Relaxed structures from a DFT study of these cases:
- HfCl4 adsorbed on a full inhibitor layer of phenol (bound by phenol + OH* → C6H5O* + H2O; 4.1 per nm²) on amorphous SiO2 with 4.1 OH per nm²
- the reaction [C6H5O]* + HfCl4 → Cl* + [C6H5O]HfCl3 at a full inhibitor layer of phenol (bound by phenol + OH* → C6H5O* + H2O; 4.1 per nm²) on amorphous SiO2 with 4.1 OH per nm²
- HfCl4 adsorbed on a full inhibitor layer of phenol (bound by phenol + OH* → C6H5O* + H2O; 4.1 per nm²), less one molecule per cell, on amorphous SiO2 with 4.1 OH per nm²
- the reaction O-H* + HfCl4 → O-HfCl3* + HCl at a full inhibitor layer of phenol (bound by phenol + OH* → C6H5O* + H2O; 4.1 per nm²), less one molecule per cell, on amorphous SiO2 with 4.1 OH per nm²
- the reaction [C6H5O]* + HfCl4 → Cl* + [C6H5O]HfCl3 at a full inhibitor layer of phenol (bound by phenol + OH* → C6H5O* + H2O; 4.1 per nm²), less one molecule per cell, on amorphous SiO2 with 4.1 OH per nm²

They can include metastable forms and reference structures, such as a clean host or a free molecule. Learned potentials proposed many of the starting structures, and made any amorphous part.

A slab (C30ClH31O59Si29), relaxed in r2SCAN+rVV10 with the first 34 atoms held:
150
Lattice="12.0481 0 0 -0.1842 12.0409 0 0 0 30" pbc="T T F"
H 6.495 8.504 6
H 1.397 2.37 6.221
H 5.891 4.253 6.189
H 11.44 11.547 6.235
O 0.269 11.591 6.618
O 0.771 2.226 6.933
O 8.161 3.645 7.092
H 10.633 4.226 7.212
Si 6.606 3.958 7.436
Si 6.571 8.685 7.449
Si 0.771 0.764 7.654
O 7.192 10.182 7.744
H 2.94 4.14 7.884
Si 9.444 3.98 8.027
O 5.941 2.668 8.148
O 7.549 7.546 8.092
O 5.076 8.57 8.086
O 2.237 0.405 8.21
O 6.488 5.182 8.481
O 9.145 0.083 8.704
O 11.695 0.874 8.784
O 9.067 5.368 8.81
O 3.884 10.753 8.875
O 9.703 2.679 8.951
Si 7.654 6.183 8.968
Si 7.948 10.878 9.001
Si 3.326 0.06 9.346
Si 10.2 1.178 9.301
Si 4.285 9.267 9.312
O 8.806 9.659 9.647
O 2.968 8.441 9.835
O 6.863 11.426 10.101
O 5.329 9.28 10.562
O 2.308 11.819 10.685
Si 3 4.308 9.324
O 3.026 5.903 9.438
O 4.471 1.163 9.659
Si 5.348 2.521 9.659
O 4.359 3.742 9.987
O 1.776 3.636 10.152
O 7.348 6.43 10.538
Si 2.856 7.019 10.564
O 6.512 2.65 10.79
O 10.308 1.098 10.912
O 1.403 6.771 11.249
Si 9.226 9.495 11.212
O 10.704 10.053 11.487
O 11.728 3.251 11.575
O 4.14 7.019 11.569
O 9.009 3.187 11.747
Si 1.298 3.331 11.671
O 9.024 7.986 11.735
Si 7.113 11.474 11.704
Si 10.419 2.375 11.918
Si 4.97 8.391 11.915
Si 7.566 2.478 12.003
Si 7.689 7.087 11.971
Si 2.022 0.306 12.136
O 7.837 0.888 12.125
O 8.238 10.411 12.084
O 2 1.948 12.197
O 0.322 11.88 12.38
O 6.415 7.961 12.498
O 1.678 4.592 12.657
Si 1.157 6.147 12.731
O 5.875 11.126 12.683
Si 11.39 10.683 12.813
O 3.954 9.221 12.857
O 8.018 5.996 13.126
O 2.79 11.615 13.226
O 11.69 6.158 13.33
O 10.615 1.891 13.437
O 0.188 9.435 13.391
O 7.07 2.916 13.494
O 1.901 7.252 13.673
Si 3.365 10.27 13.943
O 10.308 11.348 13.85
Si 5.926 11.265 14.312
Si 1.133 8.534 14.352
Si 10.148 0.77 14.503
H 0.827 2.061 14.509
H 5.603 5.337 14.49
O 6.074 0.788 14.637
Si 8.336 6.256 14.699
Si 7.19 1.933 14.797
O 8.626 1.175 14.906
Si 11.299 6.572 14.871
O 9.756 7.011 14.87
O 2.263 9.544 14.882
O 7.232 10.499 14.886
O 4.576 10.659 14.926
H 3.246 1.945 15.058
C 5.192 6.014 15.232
H 3.306 5.005 15.349
O 7.253 7.278 15.335
C 1.173 1.481 15.355
O 0.111 7.855 15.408
O 8.462 4.839 15.485
H 9.432 9.337 15.476
C 2.524 1.43 15.682
C 3.902 5.833 15.719
C 5.957 7.066 15.728
O 11.669 5.294 15.803
O 10.949 0.909 15.908
C 7.784 10.521 16.14
C 0.246 0.82 16.156
C 8.99 9.852 16.315
H 9.96 2.981 16.434
Cl 6.533 2.827 16.485
H 1.255 3.549 16.746
C 3.373 6.7 16.668
C 5.439 7.941 16.677
C 2.949 0.727 16.802
C 8.79 4.723 16.831
H 4.003 0.693 17.049
H 2.37 6.553 17.044
H 6.061 8.746 17.045
C 0.092 5.308 17.097
C 4.143 7.757 17.136
H 6.236 11.696 17.072
C 9.57 3.637 17.198
C 7.181 11.182 17.207
C 0.661 0.112 17.279
C 0.972 4.3 17.47
H 7.679 6.439 17.521
C 2.013 0.069 17.594
C 9.594 9.849 17.564
H 11.031 7.039 17.721
H 10.538 9.331 17.689
C 8.297 5.595 17.795
H 3.734 8.443 17.868
H 11.78 11.657 17.888
C 11.748 6.28 18.009
C 9.841 3.401 18.536
C 7.801 11.178 18.451
H 2.153 11.557 18.468
C 9.007 10.514 18.637
H 10.454 2.548 18.806
C 1.475 4.275 18.762
H 2.168 3.49 19.043
C 8.582 5.351 19.135
C 0.213 6.246 19.299
H 7.334 11.703 19.275
C 9.344 4.255 19.514
H 9.485 10.516 19.609
C 1.104 5.25 19.681
H 8.191 6.031 19.884
H -0.099 7.001 20.011
H 9.561 4.075 20.559
H 1.502 5.233 20.688

A molecule (C6Cl3H5HfO), relaxed in r2SCAN+rVV10:
16
C6Cl3H5HfO
O -1.275 0.631 -0.085
C -0.057 0.038 -0.01
C 0.623 0.024 1.203
C 1.868 -0.585 1.271
C 2.428 -1.174 0.144
C 1.735 -1.153 -1.061
C 0.489 -0.548 -1.147
H 0.171 0.487 2.071
H 2.402 -0.598 2.213
H 3.4 -1.647 0.204
H 2.166 -1.611 -1.943
H -0.065 -0.523 -2.076
Hf -2.974 1.429 -0.17
Cl -3.958 1.286 1.924
Cl -2.711 3.647 -0.79
Cl -4.24 0.296 -1.748

A slab (C30Cl4H32HfO60Si29), relaxed in r2SCAN+rVV10 with the first 34 atoms held:
156
Lattice="12.0481 0 0 -0.1842 12.0409 0 0 0 30" pbc="T T F"
H 6.495 8.504 6
H 1.397 2.37 6.221
H 5.891 4.253 6.189
H 11.44 11.547 6.236
O 0.269 11.591 6.618
O 0.771 2.226 6.933
O 8.161 3.645 7.092
H 10.633 4.226 7.212
Si 6.606 3.958 7.436
Si 6.571 8.685 7.449
Si 0.771 0.764 7.654
O 7.192 10.182 7.744
H 2.94 4.14 7.884
Si 9.444 3.98 8.027
O 5.941 2.668 8.148
O 7.549 7.546 8.092
O 5.076 8.57 8.086
O 2.237 0.405 8.21
O 6.488 5.182 8.481
O 9.145 0.083 8.704
O 11.695 0.874 8.784
O 9.067 5.368 8.81
O 3.884 10.753 8.875
O 9.703 2.679 8.951
Si 7.654 6.183 8.968
Si 7.948 10.878 9.001
Si 3.326 0.06 9.346
Si 10.2 1.178 9.301
Si 4.285 9.267 9.312
O 8.806 9.659 9.647
O 2.968 8.441 9.835
O 6.863 11.426 10.101
O 5.329 9.28 10.562
O 2.308 11.819 10.685
Si 3.009 4.3 9.328
O 3.029 5.896 9.442
O 4.472 1.162 9.662
Si 5.358 2.517 9.662
O 4.373 3.742 9.991
O 1.796 3.609 10.157
O 7.318 6.45 10.522
Si 2.86 7.016 10.564
O 6.528 2.64 10.792
O 10.325 1.094 10.908
Si 9.215 9.485 11.211
O 1.412 6.763 11.252
O 10.694 10.037 11.482
O 11.736 3.246 11.574
O 4.143 7.021 11.569
Si 1.305 3.315 11.675
O 9.023 7.972 11.717
Si 7.11 11.471 11.711
O 9.033 3.173 11.788
Si 10.444 2.353 11.933
Si 4.972 8.391 11.916
Si 7.591 2.45 11.997
Si 7.678 7.092 11.954
Si 2.021 0.29 12.139
O 7.896 0.87 12.083
O 8.207 10.377 12.092
O 1.989 1.929 12.221
O 0.332 11.835 12.368
O 6.417 7.975 12.502
O 1.694 4.575 12.652
Si 1.168 6.126 12.728
O 5.88 11.228 12.739
Si 11.42 10.624 12.801
O 3.97 9.231 12.863
O 7.995 5.972 13.064
O 2.782 11.605 13.239
O 11.695 6.142 13.305
O 0.217 9.364 13.347
O 10.686 1.827 13.433
O 7.067 2.813 13.499
O 1.92 7.211 13.684
O 10.376 11.268 13.881
Si 3.352 10.256 13.954
H 5.896 4.863 14.342
Si 1.131 8.48 14.354
Si 5.919 11.271 14.377
Si 10.226 0.703 14.497
Si 8.346 6.122 14.648
O 8.68 1.024 14.837
H 1.105 1.814 14.752
Si 7.295 1.854 14.8
Si 11.25 6.536 14.835
O 9.709 6.99 14.81
O 6.115 0.764 14.87
H 3.578 4.236 14.88
O 2.253 9.507 14.883
O 7.194 10.423 14.899
O 4.546 10.667 14.947
C 5.312 5.485 15.013
O 8.679 4.706 15.307
C 4.002 5.132 15.32
O 7.172 6.983 15.386
O 0.087 7.801 15.395
H 3.424 1.391 15.545
H 9.455 9.376 15.472
C 1.29 1.183 15.615
C 5.868 6.629 15.58
H 8 4.16 15.743
O 11.59 5.222 15.722
O 10.973 0.882 15.923
C 2.583 0.961 16.078
O 7.113 2.82 16.099
C 3.238 5.92 16.17
C 7.662 10.289 16.183
C 0.215 0.619 16.296
C 8.909 9.699 16.346
H 2.221 5.636 16.415
C 5.1 7.443 16.412
C 3.788 7.083 16.7
H 5.551 8.334 16.834
H 0.711 3.302 16.94
C 11.456 4.993 17.066
C 2.801 0.182 17.208
H 5.951 11.164 17.163
H 3.192 7.722 17.344
C 6.926 10.705 17.29
C 7.175 2.402 17.425
C 0.238 11.88 17.429
H 9.322 2.442 17.483
H 10.105 6.624 17.465
H 3.811 0.005 17.559
H 5.041 2.352 17.595
C 0.098 3.908 17.595
C 9.415 9.514 17.625
H 10.388 9.049 17.744
C 10.663 5.794 17.882
H 11.425 11.464 17.939
C 1.534 11.663 17.879
C 8.408 2.277 18.044
C 5.985 2.219 18.112
Cl 7.163 5.611 18.479
C 7.446 10.517 18.565
C 8.689 9.921 18.74
H 1.698 11.052 18.759
C -0.007 3.623 18.949
C 10.576 5.503 19.239
C 8.443 1.962 19.397
H 0.535 2.775 19.352
Cl 3.481 4.603 19.359
H 6.87 10.843 19.422
C 6.036 1.909 19.466
H 9.087 9.774 19.737
C 11.26 4.42 19.778
Hf 5.331 5.897 19.84
H 9.402 1.871 19.892
H 9.954 6.124 19.872
H 5.112 1.781 20.018
Cl 4.776 8.133 20.043
C 7.263 1.783 20.11
H 11.184 4.201 20.836
H 7.298 1.551 21.168
Cl 6.024 5.249 21.94

A slab (C30Cl4H32HfO60Si29), relaxed in r2SCAN+rVV10 with the first 34 atoms held:
156
Lattice="12.0481 0 0 -0.1842 12.0409 0 0 0 30" pbc="T T F"
H 6.495 8.504 6
H 1.397 2.37 6.221
H 5.891 4.253 6.189
H 11.44 11.547 6.236
O 0.269 11.591 6.618
O 0.771 2.226 6.933
O 8.161 3.645 7.092
H 10.633 4.226 7.212
Si 6.606 3.958 7.436
Si 6.571 8.685 7.449
Si 0.771 0.764 7.654
O 7.192 10.182 7.744
H 2.94 4.14 7.884
Si 9.444 3.98 8.027
O 5.941 2.668 8.148
O 7.549 7.546 8.092
O 5.076 8.57 8.086
O 2.237 0.405 8.21
O 6.488 5.182 8.481
O 9.145 0.083 8.704
O 11.695 0.874 8.784
O 9.067 5.368 8.81
O 3.884 10.753 8.875
O 9.703 2.679 8.951
Si 7.654 6.183 8.968
Si 7.948 10.878 9.001
Si 3.326 0.06 9.346
Si 10.2 1.178 9.301
Si 4.285 9.267 9.312
O 8.806 9.659 9.647
O 2.968 8.441 9.835
O 6.863 11.426 10.101
O 5.329 9.28 10.562
O 2.308 11.819 10.685
Si 3.008 4.297 9.328
O 3.023 5.894 9.445
O 4.472 1.163 9.662
Si 5.359 2.517 9.662
O 4.374 3.743 9.99
O 1.796 3.602 10.156
O 7.312 6.456 10.519
Si 2.859 7.016 10.565
O 6.531 2.64 10.791
O 10.33 1.099 10.908
Si 9.21 9.484 11.213
O 1.414 6.764 11.262
O 10.688 10.038 11.485
O 11.74 3.252 11.582
O 4.143 7.021 11.569
Si 1.31 3.311 11.677
O 9.019 7.971 11.722
Si 7.108 11.473 11.711
O 9.034 3.173 11.795
Si 10.447 2.355 11.939
Si 4.971 8.391 11.915
Si 7.591 2.449 11.998
Si 7.672 7.093 11.952
Si 2.023 0.287 12.14
O 7.901 0.869 12.078
O 8.199 10.373 12.091
O 1.989 1.924 12.223
O 0.337 11.826 12.369
O 6.413 7.974 12.508
O 1.719 4.569 12.65
Si 1.185 6.115 12.736
O 5.872 11.241 12.737
Si 11.416 10.623 12.804
O 3.967 9.229 12.862
O 7.978 5.961 13.053
O 2.788 11.605 13.238
O 11.719 6.107 13.327
O 0.206 9.354 13.347
O 10.692 1.829 13.437
O 7.054 2.807 13.497
O 1.929 7.207 13.693
O 10.376 11.276 13.879
Si 3.352 10.256 13.953
Si 1.126 8.476 14.351
Si 5.921 11.272 14.376
Si 10.225 0.708 14.503
H 5.918 4.713 14.611
Si 8.363 6.074 14.63
O 8.676 1.03 14.832
H 1.115 1.801 14.794
Si 7.292 1.857 14.804
Si 11.261 6.51 14.849
O 9.717 6.952 14.792
O 6.115 0.762 14.88
O 2.247 9.508 14.877
O 7.198 10.417 14.871
O 4.55 10.659 14.947
H 3.59 4.168 15.195
O 8.71 4.637 15.234
C 5.33 5.418 15.188
H 9.446 9.296 15.292
O 7.205 6.918 15.414
O 0.09 7.788 15.395
C 4.015 5.112 15.519
C 1.286 1.139 15.636
H 3.424 1.274 15.552
C 5.894 6.62 15.613
H 8.074 4.12 15.76
O 11.588 5.216 15.767
O 10.964 0.883 15.932
C 2.574 0.858 16.082
O 7.112 2.825 16.104
C 7.747 10.278 16.122
C 3.245 6.006 16.248
C 8.978 9.641 16.201
C 0.199 0.583 16.304
C 5.116 7.552 16.296
H 2.22 5.769 16.506
C 3.796 7.237 16.615
H 5.558 8.497 16.587
H 0.591 3.271 17.046
C 11.308 4.943 17.081
H 3.166 7.997 17.071
C 2.776 0.03 17.179
H 6.143 11.224 17.214
H 4.903 2.114 17.298
C 7.106 10.728 17.272
C 7.025 2.369 17.419
H 9.9 6.55 17.383
C 9.567 9.438 17.44
C 0.204 11.805 17.412
H 10.528 8.938 17.492
H 3.596 11.837 17.509
C 11.952 3.851 17.649
H 9.132 2.595 17.763
C 10.416 5.707 17.829
C 1.495 11.528 17.842
C 5.78 2.037 17.929
H 11.382 11.402 17.916
C 8.174 2.323 18.192
C 7.711 10.525 18.508
C 8.936 9.879 18.6
H 1.648 10.881 18.698
Cl 5.893 5.462 18.829
C 11.707 3.525 18.976
C 10.18 5.371 19.157
C 5.686 1.638 19.256
Cl 4.48 9.249 19.257
H 0.17 2.675 19.414
Cl 2.018 6.272 19.398
H 7.209 10.877 19.4
C 8.061 1.931 19.52
Hf 4.235 6.94 19.514
H 9.397 9.72 19.568
H 4.717 1.382 19.668
C 10.825 4.285 19.737
H 9.478 5.961 19.734
C 6.824 1.588 20.053
H 8.952 1.897 20.136
H 10.639 4.033 20.773
H 6.745 1.285 21.09
Cl 4.573 6.791 21.792

A slab (C30Cl4H32HfO60Si29), relaxed in r2SCAN+rVV10 with the first 34 atoms held:
156
Lattice="12.0481 0 0 -0.1842 12.0409 0 0 0 30" pbc="T T F"
H 6.495 8.504 6
H 1.397 2.37 6.221
H 5.891 4.253 6.189
H 11.44 11.547 6.236
O 0.269 11.591 6.618
O 0.771 2.226 6.933
O 8.161 3.645 7.092
H 10.633 4.226 7.212
Si 6.606 3.958 7.436
Si 6.571 8.685 7.449
Si 0.771 0.764 7.654
O 7.192 10.182 7.744
H 2.94 4.14 7.884
Si 9.444 3.98 8.027
O 5.941 2.668 8.148
O 7.549 7.546 8.092
O 5.076 8.57 8.086
O 2.237 0.405 8.21
O 6.488 5.182 8.481
O 9.145 0.083 8.704
O 11.695 0.874 8.784
O 9.067 5.368 8.81
O 3.884 10.753 8.875
O 9.703 2.679 8.951
Si 7.654 6.183 8.968
Si 7.948 10.878 9.001
Si 3.326 0.06 9.346
Si 10.2 1.178 9.301
Si 4.285 9.267 9.312
O 8.806 9.659 9.647
O 2.968 8.441 9.835
O 6.863 11.426 10.101
O 5.329 9.28 10.562
O 2.308 11.819 10.685
Si 3.008 4.299 9.327
O 3.02 5.895 9.452
O 4.472 1.162 9.66
Si 5.358 2.516 9.663
O 4.372 3.742 9.992
O 1.789 3.607 10.146
O 7.314 6.457 10.52
Si 2.854 7.02 10.568
O 6.525 2.63 10.797
O 10.327 1.096 10.906
Si 9.211 9.483 11.211
O 1.403 6.778 11.258
O 10.689 10.039 11.475
O 11.727 3.256 11.562
O 4.137 7.023 11.575
Si 1.295 3.312 11.663
O 9.029 7.969 11.717
Si 7.112 11.472 11.712
O 9.026 3.175 11.788
Si 10.438 2.359 11.926
Si 4.973 8.392 11.916
Si 7.59 2.438 12.001
Si 7.682 7.092 11.953
Si 2.016 0.299 12.138
O 7.923 0.862 12.07
O 8.194 10.363 12.092
O 1.987 1.935 12.209
O 0.321 11.852 12.349
O 6.415 7.967 12.508
O 1.683 4.576 12.638
Si 1.157 6.123 12.725
O 5.882 11.26 12.748
Si 11.424 10.633 12.785
O 3.97 9.244 12.851
O 8.009 5.961 13.045
O 11.687 6.133 13.312
O 0.248 9.38 13.313
O 2.754 11.609 13.256
O 10.689 1.831 13.423
O 7.055 2.78 13.5
O 1.912 7.192 13.697
Si 3.349 10.262 13.949
O 10.378 11.266 13.871
H 5.77 5.042 13.951
Si 1.134 8.485 14.333
H 3.458 4.352 14.421
Si 5.921 11.273 14.389
Si 10.231 0.706 14.483
Si 8.375 6.011 14.63
O 8.691 1.026 14.846
Si 7.301 1.858 14.824
C 5.255 5.436 14.819
Si 11.249 6.54 14.839
O 9.695 6.938 14.843
O 6.138 0.751 14.924
O 2.269 9.483 14.879
O 7.183 10.389 14.885
O 4.541 10.67 14.941
O 8.772 4.539 15.129
C 3.951 5.043 15.094
H 0.825 2.592 15.151
O 0.059 7.837 15.365
O 7.186 6.736 15.47
H 9.523 9.548 15.488
C 1.195 1.746 15.72
C 5.896 6.329 15.675
H 3.236 2.408 15.757
H 8.201 4.093 15.778
O 11.619 5.244 15.752
O 11.007 0.887 15.895
C 0.309 0.759 16.142
C 2.537 1.64 16.07
O 7.141 2.828 16.126
C 3.279 5.536 16.208
C 7.569 10.08 16.166
C 8.873 9.633 16.348
H 2.265 5.218 16.42
C 2.987 0.567 16.831
H 10.797 3.058 16.829
C 5.23 6.839 16.787
C 0.563 11.714 16.89
C 3.925 6.44 17.047
H 4.034 0.504 17.103
C 11.499 5.061 17.102
H 5.678 10.51 17.103
C 6.698 10.177 17.248
H -0.158 10.968 17.204
C 1.907 11.624 17.232
H 5.12 3.904 17.319
C 6.692 2.453 17.386
H 5.756 7.527 17.438
C 11.062 3.819 17.551
H 0.164 7.017 17.636
C 9.305 9.28 17.618
H 8.21 0.959 17.678
H 10.317 8.912 17.75
H 2.255 10.777 17.811
C 5.598 3.128 17.904
H 3.414 6.828 17.922
C 11.85 6.065 18.004
C 7.349 1.464 18.103
Cl 8.253 5.643 18.296
C 7.146 9.82 18.516
C 8.448 9.375 18.71
C 10.962 3.585 18.914
C 5.141 2.79 19.172
H 10.622 2.618 19.265
C 6.878 1.137 19.37
C 11.74 5.821 19.365
H 6.464 9.891 19.355
H 4.283 3.31 19.582
H 8.789 9.098 19.699
C 11.285 4.588 19.83
H 7.388 0.37 19.94
C 5.776 1.793 19.905
H -0.033 6.597 20.069
Hf 8.313 5.418 20.591
H 5.421 1.537 20.896
H 11.267 4.382 20.894
Cl 6.141 5.962 21.141
Cl 8.587 3.324 21.547
Cl 9.522 7.039 21.73

A slab (C30H32O60Si29), relaxed in r2SCAN+rVV10 with the first 34 atoms held:
151
Lattice="12.0481 0 0 -0.1842 12.0409 0 0 0 27.5" pbc="T T F"
H 6.495 8.504 6
H 1.397 2.37 6.221
H 5.891 4.253 6.189
H 11.44 11.547 6.235
O 0.269 11.591 6.618
O 0.771 2.226 6.933
O 8.161 3.645 7.092
H 10.633 4.226 7.212
Si 6.606 3.958 7.436
Si 6.571 8.685 7.449
Si 0.771 0.764 7.654
O 7.192 10.182 7.743
H 2.94 4.14 7.884
Si 9.444 3.98 8.027
O 5.941 2.668 8.148
O 7.549 7.546 8.092
O 5.076 8.57 8.086
O 2.237 0.405 8.21
O 6.488 5.182 8.481
O 9.145 0.083 8.704
O 11.695 0.874 8.784
O 9.067 5.368 8.81
O 3.884 10.753 8.875
O 9.703 2.679 8.951
Si 7.654 6.183 8.968
Si 7.948 10.878 9
Si 3.326 0.06 9.347
Si 10.2 1.178 9.301
Si 4.285 9.267 9.312
O 8.806 9.659 9.647
O 2.968 8.441 9.835
O 6.863 11.426 10.101
O 5.329 9.28 10.562
O 2.308 11.819 10.685
Si 3.008 4.3 9.329
O 3.007 5.894 9.467
O 4.47 1.164 9.661
Si 5.358 2.517 9.662
O 4.375 3.745 9.99
O 1.792 3.6 10.146
O 7.305 6.466 10.515
Si 2.849 7.024 10.581
O 6.531 2.632 10.789
O 10.344 1.107 10.905
Si 9.209 9.48 11.212
O 1.41 6.784 11.296
O 10.688 10.034 11.473
O 11.737 3.271 11.577
O 4.136 7.031 11.582
Si 1.306 3.318 11.667
O 9.024 7.965 11.72
Si 7.117 11.477 11.712
O 9.034 3.179 11.792
Si 10.45 2.365 11.93
Si 7.673 7.095 11.949
Si 4.973 8.397 11.92
O 7.948 0.864 12.044
Si 7.6 2.435 11.989
Si 2.02 0.299 12.136
O 8.189 10.358 12.093
O 1.99 1.935 12.213
O 0.329 11.843 12.345
O 6.415 7.972 12.514
O 1.719 4.573 12.643
Si 1.188 6.118 12.767
Si 11.433 10.622 12.779
O 5.892 11.293 12.761
O 3.982 9.253 12.864
O 7.985 5.945 13.026
O 2.771 11.617 13.244
O 0.257 9.367 13.302
O 10.71 1.824 13.421
O 11.735 6.085 13.393
O 7.044 2.758 13.483
O 1.934 7.203 13.73
O 10.393 11.258 13.866
H 5.836 4.829 14.031
Si 3.354 10.275 13.955
Si 1.138 8.496 14.349
H 3.477 4.263 14.437
Si 5.926 11.294 14.402
Si 10.245 0.698 14.477
Si 8.437 5.913 14.581
O 8.698 1.006 14.811
Si 7.324 1.864 14.82
H 0.941 2.21 14.808
O 9.698 6.917 14.811
O 8.939 4.42 14.918
C 5.309 5.277 14.864
Si 11.26 6.543 14.896
O 2.262 9.516 14.885
O 7.182 10.393 14.884
O 4.544 10.69 14.948
O 6.153 0.765 14.961
C 3.979 4.954 15.103
O 0.058 7.861 15.382
H 9.534 9.552 15.424
H 3.334 1.978 15.455
C 1.247 1.491 15.559
O 7.28 6.488 15.567
H 8.558 4.014 15.712
C 5.96 6.161 15.718
O 10.999 0.865 15.902
C 2.579 1.369 15.94
O 11.619 5.335 15.918
O 7.23 2.852 16.111
C 0.283 0.706 16.188
C 3.29 5.518 16.172
C 7.601 10.089 16.154
H 2.251 5.264 16.348
C 8.909 9.64 16.301
C 5.279 6.747 16.781
C 2.948 0.476 16.939
C 3.945 6.424 17
C 11.076 4.933 17.111
H 5.741 10.536 17.143
H 3.987 0.398 17.233
H 0.374 3.274 17.191
C 0.458 11.843 17.18
H 5.133 3.748 17.334
H 9.626 6.523 17.301
C 6.763 10.197 17.261
C 6.852 2.471 17.391
H 5.81 7.442 17.42
C 9.38 9.298 17.56
C 1.792 11.733 17.551
H 8.512 1.135 17.665
C 11.605 3.783 17.686
C 10.032 5.615 17.731
H 10.399 8.943 17.664
H 11.731 11.25 17.652
H 3.416 6.882 17.828
C 5.713 3.053 17.93
C 7.624 1.57 18.111
H 2.072 11.027 18.324
C 7.247 9.846 18.516
C 8.552 9.396 18.675
C 11.068 3.298 18.871
C 9.498 5.113 18.914
C 5.344 2.722 19.227
H 11.483 2.395 19.305
C 7.236 1.247 19.406
H 8.673 5.638 19.382
H 6.591 9.93 19.375
C 10.006 3.953 19.486
H 4.453 3.169 19.654
H 8.922 9.123 19.656
H 7.83 0.539 19.972
C 6.104 1.823 19.969
H 9.577 3.562 20.401
H 5.815 1.575 20.983

A slab (C30H32O60Si29), relaxed in r2SCAN+rVV10 with the first 34 atoms held:
151
Lattice="12.0481 0 0 -0.1842 12.0409 0 0 0 27.5" pbc="T T F"
H 6.495 8.504 6
H 1.397 2.37 6.221
H 5.891 4.253 6.189
H 11.44 11.547 6.235
O 0.269 11.591 6.618
O 0.771 2.226 6.933
O 8.161 3.645 7.092
H 10.633 4.226 7.212
Si 6.606 3.958 7.436
Si 6.571 8.685 7.449
Si 0.771 0.764 7.654
O 7.192 10.182 7.743
H 2.94 4.14 7.884
Si 9.444 3.98 8.027
O 5.941 2.668 8.148
O 7.549 7.546 8.092
O 5.076 8.57 8.086
O 2.237 0.405 8.21
O 6.488 5.182 8.481
O 9.145 0.083 8.704
O 11.695 0.874 8.784
O 9.067 5.368 8.81
O 3.884 10.753 8.875
O 9.703 2.679 8.951
Si 7.654 6.183 8.968
Si 7.948 10.878 9
Si 3.326 0.06 9.347
Si 10.2 1.178 9.301
Si 4.285 9.267 9.312
O 8.806 9.659 9.647
O 2.968 8.441 9.835
O 6.863 11.426 10.101
O 5.329 9.28 10.562
O 2.308 11.819 10.685
Si 3.008 4.3 9.329
O 3.007 5.894 9.469
O 4.471 1.164 9.662
Si 5.358 2.518 9.662
O 4.374 3.745 9.99
O 1.793 3.599 10.147
O 7.304 6.465 10.515
Si 2.851 7.025 10.582
O 6.533 2.637 10.786
O 10.345 1.106 10.905
Si 9.207 9.48 11.212
O 1.413 6.785 11.3
O 10.69 10.026 11.473
O 11.738 3.273 11.579
O 4.137 7.033 11.584
Si 1.307 3.318 11.668
O 9.02 7.966 11.723
Si 7.117 11.48 11.712
O 9.038 3.179 11.792
Si 10.452 2.365 11.931
Si 4.974 8.399 11.922
O 7.947 0.868 12.038
Si 7.601 2.44 11.987
Si 7.671 7.093 11.95
Si 2.018 0.297 12.134
O 8.191 10.362 12.094
O 1.987 1.934 12.216
O 0.328 11.839 12.343
O 6.415 7.972 12.516
O 1.724 4.572 12.644
Si 1.193 6.117 12.77
Si 11.437 10.616 12.777
O 5.892 11.298 12.76
O 3.986 9.254 12.87
O 7.979 5.94 13.024
O 2.767 11.616 13.244
O 0.264 9.363 13.3
O 10.719 1.818 13.419
O 11.739 6.084 13.393
O 7.044 2.765 13.479
O 1.938 7.199 13.738
O 10.396 11.249 13.866
H 5.794 4.825 14.04
Si 3.354 10.278 13.957
Si 1.141 8.494 14.352
Si 5.923 11.308 14.402
Si 10.246 0.691 14.469
H 3.431 4.294 14.488
Si 8.452 5.883 14.57
O 8.698 1.001 14.793
Si 7.333 1.873 14.815
H 0.959 2.153 14.79
O 9.696 6.907 14.81
O 8.988 4.387 14.854
C 5.295 5.254 14.9
Si 11.26 6.541 14.895
O 2.263 9.516 14.888
O 7.175 10.401 14.887
O 4.539 10.709 14.949
O 6.156 0.779 14.958
C 3.965 4.95 15.164
O 0.056 7.86 15.38
H 9.523 9.56 15.446
H 3.34 1.922 15.476
C 1.248 1.454 15.567
O 7.305 6.409 15.591
H 8.715 4.004 15.699
C 5.986 6.095 15.768
O 10.99 0.855 15.901
O 11.62 5.334 15.918
C 2.574 1.334 15.969
O 7.265 2.855 16.112
C 0.27 0.695 16.205
C 7.581 10.091 16.16
C 3.317 5.489 16.27
C 8.888 9.642 16.317
H 2.276 5.252 16.463
C 5.347 6.652 16.871
C 2.923 0.469 16.998
C 11.068 4.931 17.106
C 4.013 6.348 17.115
H 5.71 10.529 17.132
H 0.356 3.264 17.194
C 0.425 11.856 17.226
H 3.957 0.393 17.31
H 9.619 6.525 17.286
C 6.732 10.192 17.258
C 6.952 2.43 17.396
H 5.163 3.607 17.423
H 5.909 7.314 17.519
H 8.704 1.204 17.594
C 9.346 9.294 17.579
C 1.754 11.749 17.619
C 11.588 3.779 17.684
C 10.022 5.618 17.721
H 10.365 8.939 17.691
H 11.689 11.281 17.703
C 5.798 2.931 17.983
H 3.517 6.783 17.975
C 7.801 1.567 18.073
H 2.019 11.065 18.416
C 7.205 9.837 18.517
C 8.508 9.387 18.686
C 11.046 3.3 18.869
C 9.486 5.123 18.905
H 11.45 2.394 19.304
C 5.489 2.547 19.282
C 7.476 1.193 19.371
H 8.661 5.652 19.368
H 6.541 9.921 19.37
C 9.989 3.964 19.482
H 4.588 2.929 19.747
H 8.868 9.11 19.669
H 8.133 0.516 19.905
C 6.325 1.679 19.978
H 9.554 3.577 20.395
H 6.08 1.386 20.992
